Calculated properties

With PET-MAD-S 1.6 (machine-learned potential), we obtain for Y6Ga6SeS2 [C2/m, #12] an aggregate shear-wave velocity VS of 2.951 km s⁻¹ and a θD^el of 349.8 K. With DFT (PBEsol), we obtain for ordered Mg0.5Zn0.5Se [Pna2_1, #33] an aggregate shear-wave velocity VS of 2.142 km s⁻¹ and a θD^el of 247.5 K. Calculations on Ir3Fe2Ni2 [Cmcm, #63] with PET-OMat-S (machine-learned potential) yield an aggregate shear-wave velocity VS of 2.804 km s⁻¹ and a θD^el of 397.1 K. With DFT (PBEsol), we obtain for Ag2Ga4As2Se3S [C2, #5] an aggregate shear-wave velocity VS of 2.117 km s⁻¹ and a θD^el of 247.7 K. With PET-OMat-S (machine-learned potential), we obtain for Ta4VCrFe2 [P4/mmm, #123] an aggregate shear-wave velocity VS of 2.386 km s⁻¹ and a θD^el of 325.4 K. Calculations on Mg3Lu2ScN3O3 [C2/m, #12] with DFT (r2SCAN) yield an aggregate shear-wave velocity VS of 4.506 km s⁻¹ and a θD^el of 656.7 K. With MACE-MPA-0 (machine-learned potential), we obtain for CrFePd5Pt [Amm2, #38] an aggregate shear-wave velocity VS of 2.620 km s⁻¹ and a θD^el of 353.5 K. With DFT (r2SCAN), we obtain for BaSrTiRuO6 [F-43m] an aggregate shear-wave velocity VS of 4.083 km s⁻¹ and a θD^el of 584.0 K. With PET-OMat-S (machine-learned potential), we obtain for Nb2V3Ru3 [Cmmm, #65] an aggregate shear-wave velocity VS of 3.189 km s⁻¹ and a θD^el of 432.9 K. With PET-OMat-S (machine-learned potential), we obtain for MnRu3Ir2 [P2/m] an aggregate shear-wave velocity VS of 3.454 km s⁻¹ and a θD^el of 474.2 K. Calculations on CoNiCu6 [P3m1] with DFT (PBEsol) yield an aggregate shear-wave velocity VS of 2.652 km s⁻¹ and a θD^el of 397.7 K. With hybrid DFT (HSE06), we obtain for InGaAl4P6 [P1] an aggregate shear-wave velocity VS of 3.968 km s⁻¹ and a θD^el of 474.5 K.